Simulation summary

Formula	Symmetry	Functional	Remark	AFS (sum of spin-up and spin-down) [Å⁻²]	⟨vF⟩ [×10⁵ m/s]	g(EF), electronic density of states per atom at the Fermi level [states/(eV atom)]
Lu2Ni2Al	Immm, #71	GGA-PBEsol	not checked against measurements	23.2	4.79	0.572